Calculated properties

Compound & Case & Method & Remark & Nuclear quadrupole coupling constant C_Q of ⁶⁷Zn [MHz] \\
\hline
a-InGaZnO4 cooled at a rate of 3 × 10¹² K/s & Zn atom (bonded to 4 O; 3.96 Å from the defect) at an O vacancy holding one H (charge -1; as H on metal; the missing O was bonded to 3 In; nearest metals In at 1.9 Å, In at 1.9 Å, In at 2.0 Å, Zn at 2.9 Å and Ga at 3.5 Å) & LAK on r2SCAN geometries & such values missed their lab check; a learned potential made the glass; metals trap two of the electrons, and in HSE06 such forms are almost never as stable as charge +1; includes a lasting rearrangement of the glass & 20.3 \\